Simulation summary

* hexagonal Zn(OH)Cl [P63mc]: DFT-HSE06 calculated least direct gap 4.46 eV
* Sr3TaF11 [Fmmm]: DFT-HSE06 calculated least direct gap 6.93 eV